Computed values

Cu4I3Br (P-43m) by GFN1-xTB (tight binding) → computed band gap 2.50 eV
zinc(II) selenide (F4̄3m, no. 216), at the lattice parameters of ZnS by PBE0@PBE → computed band gap 3.85 eV; vs observed: unstrained ZnSe (phase not stated): band gap = 2.7 eV (300 K, direct; zincblende and wurtzite not distinguished)